DFT results

Compound & Symmetry & Case & Method & Remark & Result \\
\hline
F/Si(100)-(2×1) (1 ML, one F per dimer atom) & - & Al atom (bonded to 3 Cl, and to F of the surface) of intact adsorbed AlCl3, adsorption density 0.85 nm⁻² & r2SCAN on r2SCAN+rVV10 geometries & at best metastable, as a reacted form is lower & Bader charge of Al (ground state) 2.41 e; Bader charge of Al (with the core hole, counting its charge) 2.63 e; adsorbate's gain of Bader electrons with the core hole (which overstates the charge transfer) 0.17 \\
monoclinic hafnium(IV) oxide & P2₁/c & In substitutional on Hf next to interstitial Li, most stable geometry for each charge state & HSE06 hybrid DFT & the supercell may bias an open shell's anisotropy; not checked against measurements & lowest principal value of the elastic dipole (positive if it expands the crystal) (charge +1, Fermi level at the valence band top) 3.5 eV; middle principal value of the elastic dipole (positive if it expands the crystal) (charge +1, Fermi level at the valence band top) 7.9 eV; highest principal value of the elastic dipole (positive if it expands the crystal) (charge +1, Fermi level at the valence band top) 11.3 eV \\